With rSCAN, we obtain for Ag (#225) (under 9 GPa) a density of electronic states g(E) within roughly 0.2 eV on either side of the Fermi level of 0.244 states/eV per atom and a mean magnitude of the group velocity on the Fermi surface of 15.10 10⁵ m/s.
Calculations on TiPS$_3$ (#12) with DFT (LDA) yield a density of electronic states g(E) within roughly 0.2 eV on either side of the Fermi level of 0.582 states/eV per atom.
With DFT-PBEsol, we obtain for Mn$_3$Co$_3$Sn$_2$ (#99) (+0.75% axial strain in the [100] direction) (remark: not the ground state) a density of electronic states g(E) within roughly 0.2 eV on either side of the Fermi level of 1.141 states/eV per atom, a spin polarisation near the Fermi level of -29.06 %, a largest on-site spin moment of 2.650 Bohr magnetons, an energy relative to the unstrained structure of 0.287 meV atom⁻¹ and a tension-positive uniaxial stress of 0.872 GPa.
Calculations on Au$_5$Bi (#155) with PW91 (remark: doubtful) yield a density of electronic states g(E) within roughly 0.2 eV on either side of the Fermi level of 0.249 states/eV per atom.
Calculations on MgAg$_5$Cd$_4$ (#123) (biaxially strained by -3% in the (110) plane, cell otherwise fixed) with DFT-r2SCAN yield a density of electronic states g(E) within roughly 0.2 eV on either side of the Fermi level of 0.232 states/eV per atom, an energy relative to the unstrained structure of 24.84 meV atom⁻¹ and an average in-plane normal stress (+ tensile, − compressive) of -7.520 GPa.
With optB88-vdW, we obtain for SrPbRu2O6 (I-42m) (-1% biaxial strain in the (110) plane) a density of electronic states g(E) within roughly 0.2 eV on either side of the Fermi level of 0.628 states/eV per atom, a spin polarisation near the Fermi level of -21.66 % and a largest on-site spin moment of 0.847 Bohr magnetons.
With GFN1-xTB (tight binding), we obtain for ZrWS4 (P-6m2) (-2% biaxial strain in the (0001) plane) (remark: doubtful: it relaxed to a cell whose proportions differ from the given one's by over 8%) a density of electronic states g(E) within roughly 0.2 eV on either side of the Fermi level of 0.170 states/eV per atom, an energy relative to the unstrained structure of 9.844 meV atom⁻¹ and an average in-plane normal stress (+ tensile, − compressive) of -4.259 GPa.
With DFT (LDA), we obtain for Li2NbSe2 (P-4m2) (+1.6% biaxial strain in the (001) plane) a density of electronic states g(E) within roughly 0.2 eV on either side of the Fermi level of 0.766 states/eV per atom.
With DFT-PBEsol, we obtain for CoRu (Cmme) (on the lattice of CoFe) a density of electronic states g(E) within roughly 0.2 eV on either side of the Fermi level of 1.736 states/eV per atom, a mean magnitude of the group velocity on the Fermi surface of 2.658 10⁵ m/s, a spin polarisation near the Fermi level of -22.65 % and a largest on-site spin moment of 1.571 Bohr magnetons.
With DFT-r2SCAN, we obtain for Sn$_2$CGe (#156) (+2% axial strain along [0001] at fixed cross-section) a density of electronic states g(E) within roughly 0.2 eV on either side of the Fermi level of 0.217 states/eV per atom and a mean magnitude of the group velocity on the Fermi surface of 3.972 10⁵ m/s.
Calculations on IrCo$_2$Ga$_3$ (#123) with vdW-DF-C09 yield a density of electronic states g(E) within roughly 0.2 eV on either side of the Fermi level of 0.464 states/eV per atom, a spin polarisation near the Fermi level of 17.12 % and a largest on-site spin moment of 0.262 Bohr magnetons.
Calculations on anatase IrO2 (I41/amd) with DFT-r2SCAN yield a density of electronic states g(E) within roughly 0.2 eV on either side of the Fermi level of 0.602 states/eV per atom and a structural energy difference relative to the Pa$\bar{3}$ form of 231.5 meV atom⁻¹.